Calculated properties

We ran DFT-HSE06 on an O vacancy holding one H in amorphous Ga-Zn oxide (Ga:Zn = 1:5) (mean over sites) (remark: a learned potential made the glass; not checked against measurements; leaves out levels buried in the valence band, so may be too shallow; some of its traps are shallow in r2SCAN, and may ionise in a larger cell) and found that its occupied defect-state KS energy minus CBM energy, charge -1 is -0.98 eV.

We ran DFT-HSE06 on an O vacancy in amorphous In-Ga oxide (In:Ga = 3:1) (mean over 5 sites with 2 In + 1 Ga around the O site) (remark: a learned potential made the glass; probably too shallow; leaves out levels buried in the valence band; some of its traps are shallow in r2SCAN, and may ionise in a larger cell) and found that its occupied defect-state KS energy minus CBM energy, charge 0 is -1.04 eV.